With r2SCAN+rVV10, we obtain for distorted 1T-NbTe2 a bulk modulus of 41 GPa. With vdW-DF3-opt2, we obtain for chalcopyrite MgSnAs2 a mean atomic volume of 27.9 Å^3/atom. With GW (G₀W₀@r2SCAN), we obtain for CsHf2Cl9 (P2/c) a computed band gap of 6.77 eV. Calculations on the (110) surface of La3SiBr3 (I4132) with r²SCAN yield an adsorption energy of the undissociated CH4 molecule with the r²SCAN meta-GGA of -0.26 eV. With r²SCAN, we obtain for the (001) surface of Ir7MoN16 (P1) an E_surf of 1.87 J/m². With r2SCAN+U, we obtain for the (20-1) surface of Li4Fe3Cr3Nb2O16 (Cm) (remark: may be polar) an E_surf of 1.22 J/m². With LDA, we obtain for TiNb3C4 (Cmmm) a mass density of 7.36 g/cm³, an E_hull (compound itself excluded from the hull) of 1 meV/atom and a total DOS at the Fermi energy of 0.37 per eV per atom. Calculations on Ag2CdGeTe2S2 (C2) with HSE06 yield a computed smallest direct band-gap energy Eg,dir of 1.09 eV.